Computed values

CoCuSi2 (space group Pmn21), (100) biaxial strain, ε = -2.25% / PBE (remark: doubtful) / mean in-plane stress, positive in tension -3.276 GPa
Cu2ZnSnS4 (space group I-42m), +1.6% biaxial strain in the (100) plane / PBE (remark: doubtful) / mean in-plane stress, positive in tension 1.144 GPa
Si5GeN8 (space group Pm), (001) biaxial strain, ε = -3% / r2SCAN / mean in-plane stress, positive in tension -15.33 GPa
Ge3Si3N8 (space group Pm), (001) biaxial strain, ε = +1.6% / r2SCAN / mean in-plane stress, positive in tension 6.521 GPa
rhombohedral rubidium germanium triiodide (space group R3m), (10-10) biaxial strain, ε = -1.5% / rSCAN / mean in-plane stress, positive in tension -0.282 GPa
lanthanum diantimonide (space group Cmce), (001) biaxial strain, ε = -2.4% / PBEsol / mean in-plane stress, positive in tension -2.846 GPa
caesium silver antimony iodide (space group P4/mmm), (100) biaxial strain, ε = +2.4% / WC / mean in-plane stress, positive in tension 0.823 GPa
SiO2 (space group P6222), +2% biaxial strain in the (0001) plane / PBE / mean in-plane stress, positive in tension 2.909 GPa